DFT results

With DFT (PBEsol), we obtain for the (001) face of InCo4O8 in #216 (8.1 Å film) a net magnetic moment μ of 0.08 μB/atom. With rev-vdW-DF2, we obtain for dicobalt germanide in #129 a net magnetic moment μ of 0.63 μB/atom. Calculations on Ni2Mn in #141 with HSE06 hybrid DFT yield a net magnetic moment μ of 1.69 μB/atom. With rev-vdW-DF2, we obtain for a nanosheet of H2CoO2 in #164 (4 layers) a net magnetic moment μ of 0.60 μB/atom.